1. Se vacancy with added 2 F near the interface of amorphous HfO2 on monolayer WSe2, d = 1.6 Å from interface 1 into ML WSe2: HSE06+D3(BJ) (remark: one site in one model; one charge is only metastable; this method missed its lab check) (-2/-3) charge transition level above the VBM of monolayer WSe2 1.85 eV, (-3/-4) charge transition level above the VBM of monolayer WSe2 1.90 eV